Calculated properties

We ran r2SCAN+rVV10 on InScSr2Se5 in Cmc21, #36 and found that its quadrupole coupling size (In) is 229 MHz and its highest NQR line (In) is 36.2 MHz.
We ran r2SCAN meta-GGA on CaZn2Si2 in I4/mmm and found that its plasma frequency is 4.04 eV, its rms Fermi velocity is 8.55 ×10⁵ m/s, its resistivity times mean free path is 27.4 ×10⁻¹⁶ Ω m², its lowest plasma frequency is 3.44 eV, its highest plasma frequency is 4.31 eV and its resistivity times mean free path along best axis is 25.2 ×10⁻¹⁶ Ω m².